r²SCAN run on monoclinic Cs₂IrF₂Br₄ (space group C2/m), Al-for-Ir substitution, site fraction 1/4 finished: cell parameter a = 12.77 angstrom, length of lattice vector b = 7.514 angstrom, lattice parameter c = 7.541 angstrom, average bond length at the dopant site (2 nearest neighbors) = 1.725 angstrom, atomic volume change ΔΩ/Ω_0 = 0.430 %
DD-RSH-CAM+SOC run on scheelite-type BaWO₄ (space group I4₁/a) finished: calculated largest energy gap near the Fermi level = 8.361 eV, calculated energy separation between the highest filled and lowest empty states = 8.361 eV
PET-MAD-S 1.6 (machine-learned potential) run on tetragonal CaTi₂Ga₄ (space group I4/mmm), neutral Ti vacancy, relative to the pure elements, supercell of 28 atoms finished: formation energy = 1.80 eV
r²SCAN run on tetragonal Sn₄GeSe₅ (space group I4), (100) surface, slab thickness = 13.9 Å finished: specific surface energy = 0.17 J m-2
HSE run on orthorhombic Sr₅Pd₂Sn (space group Fmmm), neutral Sr vacancy (3-fold site), relative to the pure elements, supercell of 32 atoms (remark: doubtful: it includes the strain energy of another functional's geometry) finished: formation energy = 1.33 eV
r2SCAN+D3(BJ) run on monoclinic In₂GaSe₃ (space group C2/m), neutral In vacancy (next to 1 In and 3 Se), relative to the pure elements, supercell of 36 atoms finished: formation energy = 3.34 eV
PET-OMat-S (machine-learned potential) run on tetragonal ScTiPd₆ (space group P4/mmm), neutral Pd vacancy (next to 8 Pd and 4 Ti), relative to the pure elements, supercell of 32 atoms finished: formation energy = 1.93 eV
GGA-PBEsol run on Ca₂LaAg₂Ge₂, (112̄0) surface slab, thickness: approx. 11 Å, indexing: ordered cell, substitution: Au for outermost Ag finished: ⟨d_NN⟩ = 2.782 angstrom, vertical distance between the top and bottom atoms = 9.670 angstrom, substituent–host nearest-neighbor distance in the film = 2.557 angstrom
HSE run on hexagonal MgZr₆Sn (space group P6̄m2), neutral Sn self-interstitial, simulation box of 24 atoms finished: density of states within about 0.4 eV of the Fermi energy = 0.744 states/eV per atom
RS-DDH run on rhombohedral Ga₃Al₄P₇ (space group R3) finished: calculated largest energy gap near the Fermi level = 2.312 eV, calculated energy separation between the highest filled and lowest empty states = 2.312 eV
r2SCAN+SOC run on orthorhombic RhPtGe₂ (space group Pmn2₁) (remark: doubtful: it includes the strain energy of another functional's geometry) finished: E_f = -0.55 eV per atom
r²SCAN run on orthorhombic CoGaSn (space group Ima2) finished: mean atomic volume = 16.0 Å³/atom
optB86b-vdW run on InAl3P4 (space group R3m), neutral Li interstitial, 32-atom cell finished: calculated largest energy gap near the Fermi level = 1.209 eV, calculated energy separation between the highest filled and lowest empty states = 0.000 eV
revTPSS run on Pt8Ag4Se15S (space group Pm) finished: density of states within about 0.4 eV of the Fermi energy = 0.463 states/eV per atom
HSEsol run on monoclinic LaTl₂BiSe₄ (space group P2/m) finished: calculated largest energy gap near the Fermi level = 0.988 eV, calculated energy separation between the highest filled and lowest empty states = 0.988 eV
BEEF-vdW run on BaCoF6 (space group R-3m), neutral Ba vacancy, 32-atom cell finished: total magnetic moment per cell = 6 Bohr magnetons, highest spin moment of any atom = 1.084 Bohr magnetons